Simulation summary

[PBEsol on HSE06 geometries] 3C-SiC in F-43m, beryllium substitutional on silicon, 3C polytype, charge 0, spin 1, about C2v symmetry (remark: such values missed their lab check; not corrected for spin contamination): zero-field splitting D (spin-spin part only) = 1374 MHz, size of the zero-field splitting E (spin-spin part only) = 309 MHz
[r2SCAN on HSE06 geometries] diamond (C), yttrium on a lattice site, q = +2, S = 3/2, approximately C_3v symmetry (remark: such values missed their lab check; the ground state is unsure; not corrected for spin contamination): zero-field splitting D (spin-spin part only) = 1835 MHz, size of the zero-field splitting E (spin-spin part only) = 0.00 MHz
[r2SCAN on HSE06 geometries] w-AlN, defect pair of a nitrogen interstitial and an yttrium substitutional on aluminum, +1 charge state, S = 1, near-C1 symmetry (remark: such values missed their lab check; not corrected for spin contamination): zero-field splitting D (spin-spin part only) = 22394 MHz, size of the zero-field splitting E (spin-spin part only) = 198 MHz